DFT results

TiP-type HfP was studied in PBEsol + SOC, where its highest phonon energy equals 51 meV.

Within r2SCAN meta-GGA, Sc5As4Se (Immm) is found to have a highest phonon energy of 35 meV.

B4Rh5Sr2 (Fmmm) was studied in r2SCAN meta-GGA, where its highest phonon energy equals 83 meV.

Within r2SCAN meta-GGA, L21 Cu2InY is found to have a highest phonon energy of 24 meV.

Within r2SCAN meta-GGA, AuInLa (P-62m) is found to have a highest phonon energy of 19 meV.

Within r2SCAN meta-GGA, Mo3Nb2Ta (P4/mmm) is found to have a highest phonon energy of 32 meV.

Within r2SCAN meta-GGA, IrPt2Sn3Y3 (P-62m) is found to have a highest phonon energy of 24 meV.

Within r2SCAN meta-GGA, PdSnY (P-62m) is found to have a highest phonon energy of 24 meV.

Within r2SCAN meta-GGA, In3Pt2 (P-3m1) is found to have a highest phonon energy of 23 meV.

SmGaSb2 (C2221) was studied in r2SCAN meta-GGA, where its highest phonon energy equals 28 meV.

Cd2Dy (P6/mmm) was studied in r2SCAN meta-GGA, where its highest phonon energy equals 20 meV.

Within r2SCAN meta-GGA, Hf (P6_3/mmc) is found to have a highest phonon energy of 17 meV.

Within r2SCAN meta-GGA, C3NS4Y8 (R-3m) is found to have a highest phonon energy of 64 meV.

Heusler AlPd2Sc was studied in r2SCAN meta-GGA, where its highest phonon energy equals 38 meV.

Negative charge carriers (e⁻) in stibnite S3Sb2 was studied in PBEsol on HSE06 bands + SOC, where its highest phonon energy equals 42 meV.

AlB2-type TaB2 (P6/mmm) was studied in r2SCAN meta-GGA, where its highest phonon energy equals 100 meV.

Ba3In8Mg3 (Immm) was studied in r2SCAN meta-GGA, where its highest phonon energy equals 26 meV.

Within r2SCAN meta-GGA, β1-Cu3Al (Fm-3m) is found to have a highest phonon energy of 39 meV.

η-AuSn4 (Ccce) was studied in PBEsol + SOC, where its highest phonon energy equals 18 meV.

anti-Th3P4-type La4Sb3 was studied in r2SCAN meta-GGA, where its highest phonon energy equals 18 meV.

Within r2SCAN meta-GGA, Cu2ZnZr3 (Fd-3m) is found to have a highest phonon energy of 28 meV.

Within r2SCAN meta-GGA, CsCl-type RuSi (Pm-3m) is found to have a highest phonon energy of 60 meV.

NbPd6Zn (P4/mmm) was studied in r2SCAN meta-GGA, where its highest phonon energy equals 30 meV.

Within PBEsol + SOC, HfMo2 (Fd-3m) is found to have a highest phonon energy of 42 meV.

Al5NbRu6 (Immm) was studied in r2SCAN meta-GGA, where its highest phonon energy equals 44 meV.

Within PBEsol + SOC, Hf6NiSb2 (P-62m) is found to have a highest phonon energy of 30 meV.

MgNiSi2 (P2_1/m) was studied in r2SCAN meta-GGA, where its highest phonon energy equals 59 meV.

Within r2SCAN meta-GGA, Zr2CSb (P63/mmc) is found to have a highest phonon energy of 65 meV.

Within PBEsol + SOC, pyrite-type Bi2Pt is found to have a highest phonon energy of 18 meV.

CrB-type BNi was studied in r2SCAN meta-GGA, where its highest phonon energy equals 100 meV.

Ti2Ge3Si (C2221) was studied in r2SCAN meta-GGA, where its highest phonon energy equals 45 meV.

WNiP (P-62m) was studied in r2SCAN meta-GGA, where its highest phonon energy equals 54 meV.